Simulation summary

With DFT-r2SCAN, we obtain for Mg₂Hg₃Se₃Te₂ in No. 160 ((0001) biaxial strain, ε = -3%) a strain normal to the (0001) plane of 2.640 %. With r2SCAN+D3(BJ), we obtain for 3R-TaS₂ in No. 160 ((0001) biaxial strain, ε = +2%) a strain normal to the (0001) plane of -0.519 %. With DFT-HSE06, we obtain for Mg2Zn2S3Te in R3m (+1.5% biaxial strain in the (0001) plane) a strain normal to the (0001) plane of -0.924 %. With DFT-r2SCAN, we obtain for LaAuSn intermetallic in No. 186 ((0001) biaxial strain, ε = +1%) a strain normal to the (0001) plane of -1.494 %.